First-principles data

MoSi2, [001]-oriented step edge on the (110) face, C11b structure, unreconstructed, one layer high, from the vicinal (310) surface with terraces 4.5 Å wide by LDA on rescaled PBEsol geometries (remark: such dipoles came out smaller than the few measured ones) -> dipole moment per step-edge period μ_step (positive for a work function decrease) -0.371 D
WSi2, [1-10]-oriented step edge on the (110) face, C11b structure, unreconstructed, one layer high, from the vicinal (1 1 -1) surface with terraces 7.8 Å wide, second lowest-energy edge termination in PBEsol at midway chemical potentials, whose least coordinated atom is Si with 5 neighbours, stoichiometric by RPBE on rescaled PBEsol geometries (remark: such dipoles came out smaller than the few measured ones) -> dipole moment per step-edge period μ_step (positive for a work function decrease) -0.253 D
Mo (Im-3m), [0-11] step (for a miscut toward (100)) on the (211) surface, vicinal model: unreconstructed (12 5 5), single-height steps, terrace width = 15.3 Å by r2SCAN+rVV10 on rescaled PBEsol geometries (remark: such dipoles came out smaller than the few measured ones) -> dipole moment per step-edge period μ_step (positive for a work function decrease) 0.163 D
NiAl (Pm-3m), step along [010] on the Al-ended (100) surface, unreconstructed, one layer high, from the vicinal (501) surface with terraces 14.3 Å wide, second lowest-energy edge termination in PBEsol at midway chemical potentials, whose least coordinated atom is Al with 6 neighbours, with 0.5 more Al atoms per period than the crystal and its terraces would have by LDA on rescaled PBEsol geometries (remark: such dipoles came out smaller than the few measured ones) -> dipole moment per step-edge period μ_step (positive for a work function decrease) -0.068 D
TiN (Fm-3m), B step (close-packed, with a triangular microfacet) on the N-ended (111) surface, unreconstructed, one layer high, from the vicinal (221) surface with terraces 8.6 Å wide, second lowest-energy edge termination in PBEsol at midway chemical potentials, whose least coordinated atom is N with 2 neighbours, with 0.33 more N atoms per period than the crystal and its terraces would have by r2SCAN+rVV10 on rescaled PBEsol geometries (remark: such dipoles came out smaller than the few measured ones) -> dipole moment per step-edge period μ_step (positive for a work function decrease) -0.207 D
Cu (Fm-3m), [1-10]-oriented step edge on the (110) face, vicinal model: unreconstructed (5 5 -1), single-height steps, terrace width = 8.9 Å by RPBE on rescaled PBEsol geometries (remark: rough, as it depends on the slab's thickness; such dipoles came out smaller than the few measured ones) -> dipole moment per step-edge period μ_step (positive for a work function decrease) -0.015 D
RuAl (Pm-3m), step along [011] on the Al-ended (100) surface, unreconstructed, one layer high, from the vicinal (5 -1 1) surface with terraces 10.5 Å wide, second lowest-energy edge termination in PBEsol at midway chemical potentials, whose least coordinated atom is Al with 4 neighbours, with 1 more Al atom per period than the crystal and its terraces would have by RPBE on rescaled PBEsol geometries (remark: such dipoles came out smaller than the few measured ones) -> dipole moment per step-edge period μ_step (positive for a work function decrease) -0.674 D
CoSi2, type A step (close-packed edge, {100}-type riser) between (111) terraces, CaF2 structure, single-trilayer step on unreconstructed (112) vicinal, complete Si/Co/Si terraces of width 8.7 Å, next-to-lowest-energy PBEsol edge termination at the center of the chemical potential window, 5-coordinate Si as its least coordinated site, stoichiometry preserved by r2SCAN+rVV10 on rescaled PBEsol geometries (remark: such dipoles came out smaller than the few measured ones) -> dipole moment per step-edge period μ_step (positive for a work function decrease) 0.291 D